DFT results

Within rev-vdW-DF2, InAl₄As₄Sb (R3m) is found to have a m_h* (harmonic average over directions) of 0.210 m0. YGaN₂ (P-4m2) was studied in GGA-PBEsol, where its m_h* (harmonic average over directions) equals 1.358 m0, its Voigt–Reuss–Hill shear modulus equals 32.59 GPa, its isotropic Young's modulus in the Voigt–Reuss–Hill (VRH) scheme equals 90.58 GPa, its stiffness matrix element C11 equals 224.6 GPa and its stiffness matrix element C12 equals 67.35 GPa. Mg₂Al₃GaO₈ (Cm) was studied in GGA-PBEsol (remark: doubtful), where its m_h* (harmonic average over directions) equals 1.260 m0. Within GGA-PBEsol, BaPbF₂Br₂ (P4mm) (remark: doubtful) is found to have a m_h* (harmonic average over directions) of 1.686 m0. Pb₂ZnSeS₂ (C2/c) was studied in AM05 (remark: doubtful), where its m_h* (harmonic average over directions) equals 0.334 m0. K₂CdGeTe₄ (I-4) was studied in rev-vdW-DF2, where its m_h* (harmonic average over directions) equals 0.452 m0. Within GGA-PBEsol, Cd₃Zn₄S₇ (R3m) is found to have a m_h* (harmonic average over directions) of 0.450 m0, a Voigt–Reuss–Hill shear modulus of 24.66 GPa, an isotropic Young's modulus in the Voigt–Reuss–Hill (VRH) scheme of 66.11 GPa, a stiffness matrix element C11 of 105.1 GPa and a stiffness matrix element C12 of 49.07 GPa. Within GGA-PBEsol, CsKCdO2 (C2/m) is found to have a m_h* (harmonic average over directions) of 2.456 m0, a Voigt–Reuss–Hill shear modulus of 10.74 GPa, an isotropic Young's modulus in the Voigt–Reuss–Hill (VRH) scheme of 29.23 GPa, a ν_H of 0.361 and a longitudinal wave velocity of the polycrystalline aggregate of 3.255 km s⁻¹.